Simulation summary

crystal	symmetry	method	result
C5 Ho1 Ta4	I4/m	r2SCAN	mass density 13.40 g cm⁻³; energy relative to competing phases 39 meV per atom; density of states at the Fermi level 0.26 per eV per atom
As4 Cl1 Na1 O6	C2/m	r2SCAN	high-frequency dielectric constant 3.57